formula; space group; system; theory; remark; result
Al2Ga3BAs6; No. 156; (0001) plane strained biaxially by -0.8%; PET-OMAD-S (machine-learned potential); without LO-TO splitting; top zone-centre optical mode 619 cm-1
Y8Si5C; No. 82; (001) plane strained biaxially by -1.2%; WC; -; average DOS within approximately ±0.4 eV of the Fermi level 0.422 states/eV per atom
AlY3O; No. 221; -; r²SCAN+rVV10; -; calculated E_gap 0.00 eV
Si2CGe; No. 42; -1.6% axial strain in the [001] direction; PBEsol; -; average volume per atom 16.1 Å3/atom
VSnS3Se; No. 156; at the lattice parameters of SnTaS3Se; r²SCAN+rVV10; -; "mean nearest-neighbour distance 2.509 angstrom; average V-site bond length (6 nearest neighbors) 2.435 angstrom"
platinum monogermanide; No. 129; -; BLYP; -; "average DOS within approximately ±0.2 eV of the Fermi level 0.257 states/eV per atom; ⟨vF⟩ 6.741 10⁵ m/s"
Ru2TaZr; No. 123; -; LDA; -; average volume per atom 15.9 Å3/atom
Cd2Hg3S3Se2; Imm2; -1.2% biaxial strain in the (001) plane; PBEsol; without LO-TO splitting; top zone-centre optical mode 269 cm-1